{"compound": "AsCuO6Sb", "space_group": "#15", "method": "r2SCAN meta-GGA", "distance between the nearest arsenic and oxygen atoms [Å]": 1.81, "distance between the nearest antimony and oxygen atoms [Å]": 1.95, "distance between the nearest copper and oxygen atoms [Å]": 1.98}
{"compound": "Al2CaPtSi", "space_group": "#107", "method": "r2SCAN meta-GGA", "distance between the nearest platinum and silicon atoms [Å]": 2.44, "distance between the nearest platinum and aluminum atoms [Å]": 2.49, "distance between the nearest calcium and silicon atoms [Å]": 3.09}
{"compound": "Au2Ge3Sr2", "space_group": "#63", "method": "r2SCAN meta-GGA", "nearest-neighbour spacing d(Ge–Ge) [Å]": 2.45, "distance between the nearest gold and germanium atoms [Å]": 2.63, "distance between the nearest strontium and germanium atoms [Å]": 3.18}
{"compound": "Sc(ClO4)2(OH)·H2O", "space_group": "#14", "method": "r2SCAN+rVV10", "distance between the nearest hydrogen and oxygen atoms [Å]": 0.97, "distance between the nearest chlorine and oxygen atoms [Å]": 1.42, "distance between the nearest scandium and oxygen atoms [Å]": 2.02}